Simulation summary

When YPdBr6 (P-1, triclinic) is calculated with r²SCAN+rVV10, the formation enthalpy is -1.13 eV per atom.